DFT-r2SCAN run on Ti2V2Ni (space group I4/mmm) finished: Ti 3d PDOS at EF (states/eV/Ti atom) = 0.95, V 3d PDOS at EF (states/eV/V atom) = 1.19, Ni 3d PDOS at EF (states/eV/Ni atom) = 0.40
DFT-r2SCAN run on ScMg2Ag8 (space group C2/m) finished: Sc 3d PDOS at EF (states/eV/Sc atom) = 0.88, Ag 4d PDOS at EF (states/eV/Ag atom) = 0.034
DFT-r2SCAN run on ZrAuZnSn (space group Pmmm) finished: Zr 4d PDOS at EF (states/eV/Zr atom) = 0.85, Au 5d PDOS at EF (states/eV/Au atom) = 0.084, Zn 3d PDOS at EF (states/eV/Zn atom) = 0.008, Sn 5s PDOS at EF (states/eV/Sn atom) = 0.006, Sn 5p PDOS at EF (states/eV/Sn atom) = 0.12
DFT-r2SCAN run on Sc3MoRu4 (space group No. 166) finished: Sc 3d PDOS at EF (states/eV/Sc atom) = 0.15, Mo 4d PDOS at EF (states/eV/Mo atom) = 0.54, Ru 4d PDOS at EF (states/eV/Ru atom) = 0.23